Formula & Symmetry & Case & Theory & Remark & Result & lab value \\
\hline
tetragonal Ge1 O3 Ti1 & P4mm & - & DFT-HSE06 & - & calculated smallest valence-to-conduction band gap at the same k-point 4.083 eV; directionally averaged hole effective mass (harmonic mean) 0.664 m₀ & - \\
AgAlO2 & I-42d & - & DFT (LDA) & - & calculated smallest valence-to-conduction band gap at the same k-point 0.876 eV & - \\
Rb2Na3Br5 & C2/m & - & DFT-PBEsol & - & calculated smallest valence-to-conduction band gap at the same k-point 3.884 eV & - \\
orthorhombic ordered Ba0.5Ca0.5TiO3 & Pmm2 & on the lattice of BaSrTi2O6 & evGW0@r²SCAN & - & calculated smallest valence-to-conduction band gap at the same k-point 4.629 eV & - \\
Au3PS4 & I-42m & - & HSE12 & - & calculated smallest valence-to-conduction band gap at the same k-point 1.307 eV & - \\
rhombohedral C3H12AlN & R3m & at 1 GPa & HSE06+D3 & - & calculated smallest valence-to-conduction band gap at the same k-point 6.847 eV & - \\
trigonal Ag3 La1 Sb2 & P-3m1 & +3.38% shear strain between [1-100] and [11-20] & DFT-HSE06 & doubtful: the gap is so narrow that the bands may be crossed or inverted & calculated smallest valence-to-conduction band gap at the same k-point 0.737 eV & - \\
rhombohedral Bi1 I6 In1 K2 & R3 & - & TASK & - & calculated smallest valence-to-conduction band gap at the same k-point 2.145 eV & - \\
cubic Bi1 Cs2 I6 Li1 & Fm-3m & - & DFT-r2SCAN & - & calculated smallest valence-to-conduction band gap at the same k-point 2.672 eV & - \\
monoclinic ordered ZnSn0.75Si0.25P2 & C2 & -1.2% biaxial strain in the (001) plane & HSE12s & - & calculated smallest valence-to-conduction band gap at the same k-point 1.873 eV & - \\
Mg3ZnPb2S4Se2 & P1 & - & DFT-HSE06 & - & calculated smallest valence-to-conduction band gap at the same k-point 2.644 eV; directionally averaged hole effective mass (harmonic mean) 0.955 m₀ & - \\
trigonal As2 Ca1 O8 Ti1 & P-3 & - & DFT-PBEsol & - & calculated smallest valence-to-conduction band gap at the same k-point 2.214 eV & - \\
monoclinic Br6 Cd1 Mg2 & C2/m & - & N12-SX & - & calculated smallest valence-to-conduction band gap at the same k-point 4.637 eV & - \\
Ga5AlP2Sb4 & C2 & - & OFR2 & - & calculated smallest valence-to-conduction band gap at the same k-point 0.700 eV & - \\
C5H5F3GaN & P21/c & - & DD-RSH-CAM & - & calculated smallest valence-to-conduction band gap at the same k-point 6.474 eV & - \\
tetragonal O8 Si1 Zr3 & I-42m & - & DFT-HSE06 & - & calculated smallest valence-to-conduction band gap at the same k-point 5.910 eV; directionally averaged hole effective mass (harmonic mean) 2.034 m₀ & - \\
rhombohedral calcium selenide & R-3m & - & HSE06+D3 & - & calculated smallest valence-to-conduction band gap at the same k-point 3.407 eV & CaSe (NaCl structure, Fm-3m): smallest direct gap 4.9 eV (2 K, at X) \\
tetragonal As1 O8 Sc2 V1 & I-4 & -1% uniaxial strain along [001] & DSH & - & calculated smallest valence-to-conduction band gap at the same k-point 5.426 eV & - \\
trigonal Hf1 Se10 Sn4 & P-3m1 & - & HSE06+D3 & - & calculated smallest valence-to-conduction band gap at the same k-point 1.716 eV & - \\
rhombohedral ordered Mg0.25Hg0.75S & R3m & +0.8% biaxial strain in the (0001) plane & evGW0@r²SCAN & - & calculated smallest valence-to-conduction band gap at the same k-point 0.770 eV & - \\
Ba3Ga2O6 & I4/mmm & - & MGGAC & - & calculated smallest valence-to-conduction band gap at the same k-point 2.147 eV & - \\
monoclinic Cu2 Mg1 S1 Se3 Si1 & Cm & +0.8% biaxial strain in the (001) plane & DD-r²SCANH & - & calculated smallest valence-to-conduction band gap at the same k-point 2.441 eV & - \\
tetragonal O10 Sn3 Sr4 & I4/mmm & +0.8% biaxial strain in the (100) plane & DFT-HSE06 & - & calculated smallest valence-to-conduction band gap at the same k-point 3.879 eV & - \\
hexagonal strontium oxide & P63/mmc & +1% biaxial strain in the (11-20) plane & DD-r²SCANH & - & calculated smallest valence-to-conduction band gap at the same k-point 5.546 eV; median optical transition energy 11.18 eV & unstrained SrO (phase not stated): smallest direct gap 5.79 eV (2 K, at X) \\
MgGeZnSe3 & P3m1 & at 0.5 GPa & mBJ & - & calculated smallest valence-to-conduction band gap at the same k-point 1.592 eV & - \\
monoclinic ordered KTa0.5Nb0.5O3 & Cm & - & DFT-HSE06 & - & calculated smallest valence-to-conduction band gap at the same k-point 3.754 eV & - \\
alpha-cristobalite germania & - & +1% uniaxial strain along [100] & DFT-HSE06 & - & calculated smallest valence-to-conduction band gap at the same k-point 5.538 eV; strain energy 0.147 meV atom⁻¹; uniaxial normal stress (compression negative) 0.510 GPa & unstrained GeO2 (rutile, P42/mnm): band gap 4.68 eV \\
tetragonal Cu1 In5 S4 Se4 & P-42m & - & DFT-r2SCAN & - & calculated smallest valence-to-conduction band gap at the same k-point 0.633 eV & - \\
monoclinic ordered Mg0.5Hg0.5S & Cm & - & DFT-HSE06 & - & calculated smallest valence-to-conduction band gap at the same k-point 2.070 eV & - \\
orthorhombic H1 La2 Li1 O3 & Immm & - & DFT-HSE06 & - & calculated smallest valence-to-conduction band gap at the same k-point 3.999 eV; directionally averaged hole effective mass (harmonic mean) 0.894 m₀ & - \\
gahnite (zinc aluminate) & - & +3.6% biaxial strain in the (111) plane, other dimensions held & DFT-PBEsol & - & calculated smallest valence-to-conduction band gap at the same k-point 3.220 eV & - \\
CuCoSnSe4 & Imma & +2% biaxial strain in the (001) plane & DFT-HSE06 & - & calculated smallest valence-to-conduction band gap at the same k-point 0.850 eV; strain energy 5.699 meV atom⁻¹; average in-plane normal stress (+ tensile, − compressive) 2.123 GPa & - \\